compound & symmetry & theory & ρ × λ (worst axis) [×10⁻¹⁶ Ω m²] \\
\hline
Ca$_7$Au$_3$ & P6$_3$mc, no. 186 & r2SCAN meta-GGA & 29.5 \\
NbV$_2$Ir & Ama2, no. 40 & r2SCAN meta-GGA & 14.2 \\